Task: estimate the r²SCAN result for a Ga–P defect pair (Ga$_{Ge}$–P$_{Ge}$) in diamond-cubic Ge (0 charge state, lattice parameters fixed at experimental values) (remark: such values missed their lab check; one k-point can split like atoms by about 0.3 eV).
Answer: initial-state Ge 2p binding-energy shift from the perfect crystal (mean over 3 atoms 3.0 Å from the defect's centre) 0.41 eV, initial-state Ge 2p binding-energy shift from the perfect crystal (mean over 3 atoms 3.1 Å from the defect's centre) -0.32 eV, initial-state Ge 2p binding-energy shift from the perfect crystal (mean over 5 atoms 4.1 Å from the defect's centre) 0.07 eV, initial-state Ge 2p binding-energy shift from the perfect crystal (mean over 2 atoms 4.2 Å from the defect's centre) -0.08 eV and initial-state Ge 2p binding-energy shift from the perfect crystal (mean over 3 atoms 5.0 Å from the defect's centre) 0.08 eV

Q: What does r²SCAN give for a F–vacancy defect pair (F$_{O}$–V$_{O}$) in quartz-type GeO$_2$ (charge state -1) (remark: such values missed their lab check)?
A: The initial-state Ge 2p binding-energy shift from the perfect crystal (mean over 2 atoms 2.1 Å from the defect's centre) is -0.59 eV, the initial-state O 1s binding-energy shift from the perfect crystal (mean over 2 atoms 2.6 Å from the defect's centre) is -0.89 eV, the initial-state O 1s binding-energy shift from the perfect crystal (mean over 2 atoms 2.8 Å from the defect's centre) is -0.72 eV, the initial-state Ge 2p binding-energy shift from the perfect crystal (mean over 2 atoms 2.8 Å from the defect's centre) is -0.70 eV, the initial-state O 1s binding-energy shift from the perfect crystal (mean over 2 atoms 3.1 Å from the defect's centre) is -0.77 eV and the initial-state O 1s binding-energy shift from the perfect crystal (mean over 2 atoms 3.9 Å from the defect's centre) is -1.10 eV.

Q: What does r²SCAN give for Au replacing Si (Au$_{Si}$) in zinc-blende SiGe (ordered alloy, charge state -1) (remark: such values missed their lab check; the ground state's spin is unsure; one k-point can split like atoms by about 0.3 eV)?
A: The initial-state Ge 2p binding-energy shift from the perfect crystal (one atom 2.4 Å from the defect's centre, the lower in value of 2 sorts there) is -0.78 eV, the initial-state Ge 2p binding-energy shift from the perfect crystal (mean over 2 atoms 2.4 Å from the defect's centre, the higher in value of 2 sorts there) is -0.60 eV and the initial-state Ge 2p binding-energy shift from the perfect crystal (one atom 2.5 Å from the defect's centre) is -0.29 eV.